DFT results

| crystal | symmetry | system | functional | remark | computed band gap E$_g$ [eV] |
|---|---|---|---|---|---|
| ScIn3AlN5 | Imm2 | - | HSE03 | - | 1.3 |
| AgZnAlTe3 | P1 | - | DD-RSH-CAM | - | 1.7 |
| orthorhombic Al$_3$In$_2$Sb$_5$(010) surface | Imm2, no. 44 | film thickness 11.1 Å | HSE06 | - | 1.2 |
| tetragonal Co$_2$NiTa(100) surface | I$\bar{4}$m2, no. 119 | film thickness 9.0 Å | LDA | - | 0.0 |
| AuPd$_6$Zn$_2$ | - | thin film exposing the (010) face, ~11 Å slab cut parallel to {001} of the tetragonal parent structure, with Pt occupying the outermost Pd sites | HSE06 | - | 0.0 |
| tetragonal BaGaPt(100) surface | P4/nmm, no. 129 | film thickness 9.3 Å | HSE12s | - | 0.0 |
| RuO3 | P6322 | (11-20) surface, 7.1 Å film | HSE12 | doubtful | 0.3 |
| monoclinic MgRh$_2$SiSnY | C2/m, no. 12 | - | HSE06 | - | 0.0 |